Calculated properties

When Cu5In4Sn (space group Cm) is calculated with PET-OMat-S (machine-learned potential), the average volume per atom is 19 Å^3/atom.
When orthorhombic PAsO4 (space group Pnma) (under biaxial strain of -0.8% in the (001) plane) is calculated with HSE06@PBE, the calculated bandgap is 6.4 eV.
When tetragonal Ba2TiSnO6 (space group P4/mmm) (at 16 gigapascals) is calculated with HSE03, the calculated E_g^dir is 4.388 eV.
We ran GGA-PBEsol on orthorhombic HfV4N5 (space group Immm) (in the HfTi4N5 lattice) and found that its density of electronic states g(E) within roughly 0.2 eV on either side of the Fermi level is 0.729 states/eV per atom.
We ran GGA-PBEsol on orthorhombic ZrNi7Si8 (space group Cmmm) and found that its density is 6.327 g/cm^3, its mean nearest-neighbour distance is 2.405 angstrom, its unit-cell parameter a is 7.466 angstrom, its unit cell dimension b is 13.38 angstrom, its lattice constant c is 3.820 angstrom and its avg. 1NN shell distance (Ni site) is 2.547 angstrom.
When InB3N4 (space group P-43m) is calculated with r²SCAN, the effective mass of electrons is 0.83 m0.
We ran PET-OMAD-S (machine-learned potential) on trigonal ZnSiN2 (space group P3m1) (uniaxial [1-100] strain of +1.6%, laterally clamped) and found that its frequency of the lowest Γ-point optical mode (negative values denote imaginary frequencies) is 161.5 1/cm.
When trigonal SnW2MoS8 (space group P3m1) is calculated with LDA (VWN), the density of electronic states g(E) within roughly 0.4 eV on either side of the Fermi level is 0.083 states/eV per atom.
When monoclinic HfZrSn2O8 (space group Pm) is calculated with GGA-PBE, the effective mass of electrons is 0.61 m0.
We ran GGA-PBEsol on tetragonal FeCo4Ni3 (space group P-4m2) and found that its average volume per atom is 10 Å^3/atom.
When rhombohedral YSc2In2N5 (space group R3m) (under biaxial strain of +2% in the (0001) plane) is calculated with GGA-PBEsol, the unit-cell parameter a is 3.360 angstrom, the lattice constant c is 38.97 angstrom, the density is 6.255 g/cm^3, the mean nearest-neighbour distance is 2.312 angstrom, the shortest Sc–neighbor distance in the first coordination shell is 2.270 angstrom and the longest center-to-vertex distance in the Sc coordination polyhedron is 2.329 angstrom.
When tetragonal TaNbO5 (space group I4mm) (at 6 gigapascals) is calculated with WC (remark: doubtful), the m_h* (harmonic average over directions) is 1.462 m0.
We ran HSE06@PBE on WMoO6 (space group Cmm2) (at 9 GPa) and found that its calculated E_g^dir is 2.602 eV.
When monoclinic SrCaHg4Bi4 (space group P2/m) is calculated with GGA-PBEsol, the formation energy per atom is -0.4 eV/atom.
We ran PW91 on trigonal GeSi2 (space group P3m1) and found that its calculated bandgap is 0.6 eV.
When hexagonal W4Mo3N7 (space group P-6m2) (ordered, space group P-6m2, 7% unlike pairs) is calculated with GGA-PBE, the density of electronic states g(E) within roughly 0.4 eV on either side of the Fermi level is 0.549 states/eV per atom.